Calculated properties

compound  space group  case  method  result
(110)-oriented orthorhombic MgScRhO₄ surface  Imma, No. 74  outermost layer a half-occupied layer of Mg, subsurface 2 O  r²SCAN  filled surface states above valence top 0.15 eV; empty surface states below conduction bottom 0.37 eV; tensile surface stress averaged over directions 0.3 N/m
(111)-oriented cubic Laves phase MgCu₂ surface  -  outermost layer a half-occupied layer of Mg, subsurface Cu  r²SCAN  work function 3.88 eV
orthorhombic TlBF₄ (thallium tetrafluoroborate)  Pnma, No. 62  (001) slab, outermost layer F, subsurface F and Tl, from the bulk band edges  HSE  ionization potential 8.66 eV
Ba₂.₆₈₈Sr₀.₃₁₂GeO  Pnma, No. 62  randomly mixed alloy  r2SCAN+rVV10  mean nearest neighbour distances (Ba–O) 2.72 Å; mean nearest neighbour distances (Sr–O) 2.58 Å